At the ωB97M-V//ωB97X-D3(BJ) level, the dissociation of As(SiH₃)₃⁺ into As(SiH₃)₂ and SiH₃⁺ in the gas phase (remark: not checked against measurements) shows a D(0 K) of 2.77 eV. According to ωB97M-V//ωB97X-D3(BJ), the gas-phase dissociation CH2=C=O⁻ → CHCO + H⁻ (parent molecule: ketene) (remark: not checked against measurements; the ion is at best metastable) has a D(0 K) of 3.40 eV.